1. O vacancy with added H near the SiO2/Si(001) interface, at a depth of 0.3 Å in the Si from interface 1: TASK (remark: one site in one model; its depth differs with its charge; the same calculation in HSE06 missed its lab check) +1/0 trap level above the silicon valence band edge 0.52 eV, 0/-1 trap level above the silicon valence band edge 0.96 eV
2. interstitial H near the interface of HfSiO4 on Si(001), 3.7 Å into the Si from interface 1, the upper (001) face of Si against HfSiO4, bonded to 2 Si at charge +1, bonded to 1 Si at charge -1: HSE (remark: one site in one model; one charge is only metastable; its depth differs with its charge; this method missed its lab check) 0/-1 trap level above the silicon valence band edge -0.02 eV, thermodynamic transition level (0/-1), energy below the conduction band minimum of Si 1.15 eV, trap energy ET − EV for the 0/-1 transition, with respect to the a-HfSiO4 valence band 2.77 eV, Ec − E(0/-1), amorphous HfSiO4 3.13 eV
3. Si-site S complexed with H in the vicinity of the Si(001)–Si3N4 interface, at a depth of 3.3 Å in the Si from interface 1: r²SCAN (remark: one site in one model; one charge is only metastable; the same calculation in HSE06 missed its lab check) +3/+2 trap level above the silicon valence band edge -0.06 eV, +3/+1 trap level above the silicon valence band edge -0.46 eV, +2/+1 trap level above the silicon valence band edge -0.87 eV